First-principles data

Calculations on Ti2CN (R-3m, No. 166) (under biaxial strain of -1% in the (0001) plane) with PBE yield a density of states within about 0.2 eV of the Fermi level of 0.337 states/eV per atom, an energy relative to the unstrained cell of 3.580 meV/atom and a mean in-plane stress, positive in tension of -5.788 GPa. With revTPSS, we obtain for Nb2CaBaO6 (P4/mmm, No. 123) (in the unit cell of SrCaNb2O6) (remark: doubtful) a density of states within about 0.2 eV of the Fermi level of 0.238 states/eV per atom. Calculations on A7 Sb (under biaxial strain of +2% in the (0001) plane) with PBE (remark: doubtful) yield a density of states within about 0.2 eV of the Fermi level of 0.057 states/eV per atom. With LDA, we obtain for Tl2SbBi (P4/mmm, No. 123) (-2% uniaxial deformation along [001]) a density of states within about 0.2 eV of the Fermi level of 0.473 states/eV per atom, a mean Fermi velocity of 6.636 10⁵ m/s, an energy relative to the unstrained cell of 0.815 meV/atom and a uniaxial stress, positive in tension of -0.749 GPa. In experiments on Fe0.5Ni0.5 (alloy, Fm-3m), the ordered moment is 2.6 μB (for Fe, neutron diffraction and magnetometry). Calculations on tetrataenite (FeNi) with PBEsol yield a density of states within about 0.2 eV of the Fermi level of 0.630 states/eV per atom, a mean Fermi velocity of 4.480 10⁵ m/s, a spin polarisation near the Fermi level of -31.36 %, a largest spin moment on one atom of 2.564 μB and an energy relative to the R-3m structure of -95.91 meV/atom. With PBEsol, we obtain for ThPb (Pm-3m) a density of states within about 0.2 eV of the Fermi level of 1.693 states/eV per atom and an energy relative to the I41/amd structure of 52.68 meV/atom. Calculations on Pb2FeLi6 (P-62m, No. 189) with PBEsol yield a density of states within about 0.2 eV of the Fermi level of 0.814 states/eV per atom, a spin polarisation near the Fermi level of -65.41 % and a largest spin moment on one atom of 2.772 μB. With PBE, we obtain for a sheet of Zr2TaTiSe8 (remark: doubtful) a density of states within about 0.2 eV of the Fermi level of 0.358 states/eV per atom. Calculations on rock-salt SiC with SCAN yield a density of states within about 0.2 eV of the Fermi level of 0.102 states/eV per atom and an energy relative to the P63mc structure of 819.2 meV/atom. Calculations on MoTiS2Te2 (P-6m2, No. 187) with rev-vdW-DF2 yield a density of states within about 0.2 eV of the Fermi level of 0.669 states/eV per atom. Calculations on NiAl2Co (Cm, No. 8) with PBEsol yield a density of states within about 0.2 eV of the Fermi level of 0.522 states/eV per atom and a mean Fermi velocity of 3.273 10⁵ m/s. Calculations on Nb2AlC MAX phase (P63/mmc) with PBE yield a density of states within about 0.2 eV of the Fermi level of 0.408 states/eV per atom. With LDA, we obtain for Co2GeSi (P21/m, No. 11) (in the unit cell of Pd2GeSi) a density of states within about 0.2 eV of the Fermi level of 0.870 states/eV per atom. Calculations on CoFe7 (C2/m, No. 12) with PBE yield a density of states within about 0.2 eV of the Fermi level of 0.792 states/eV per atom, a spin polarisation near the Fermi level of 27.53 % and a largest spin moment on one atom of 2.446 μB. Calculations on Bi2PbCd (P-4m2, No. 115) with PBE (remark: doubtful) yield a density of states within about 0.2 eV of the Fermi level of 0.338 states/eV per atom. Calculations on SnGe (R3m, No. 160) (under biaxial strain of +1% in the (0001) plane) with PBE yield a density of states within about 0.2 eV of the Fermi level of 0.148 states/eV per atom.